crystal, space group, functional, result
C22H24N2O6S, P1, r²SCAN+rVV10, dE_g/dP -105 meV/GPa; calculated derivative of the band gap with respect to ln V 1.21 eV; calculated direct-gap volume deformation potential a_V 1.14 eV; bulk modulus B 11.5 GPa
Ta3SnC2, P63/mmc, r2SCAN, ω_p 4.74 eV; rms Fermi velocity ⟨v_F²⟩^(1/2) 5.81 ×10⁵ m/s; figure of merit ρ_0λ 13.3 ×10⁻¹⁶ Ω m²; minimum unscreened plasma frequency 4.06 eV; plasma frequency along the direction where it is highest 5.05 eV; best-axis ρλ 11.9 ×10⁻¹⁶ Ω m²